Calculated properties

ωB97M-V/C-PCM//B3LYP-D4 predicts that the aqueous cleavage of the Si-F bond of Si(OSiH3)(OH)2-F (a cluster model of fluorinated SiO2) by OH⁻ (3 added explicit waters, c(etchant) = 1 mol/L, along the associative path) (remark: this method missed its lab check) has a Gibbs energy change ΔG for forming the prereaction complex from the separated reactants at 25 °C of -27.3 kJ mol⁻¹, a Gibbs activation energy ΔG‡ of TS1 measured from the separate reactants (2 H transfers with formation of the Si-O bond, 25 °C) of 17.5 kJ mol⁻¹, a free energy ΔG of the reaction intermediate referenced to infinitely separated reactants (adduct, 25 °C) of -30.2 kJ mol⁻¹, a ΔG(isolated reactants → transition state 2) for cleavage of the Si–F bond at 25 °C of -19.1 kJ mol⁻¹ and a Gibbs energy ΔG of the post-reactive complex relative to the reactants at infinite separation (25 °C) of -47.0 kJ mol⁻¹.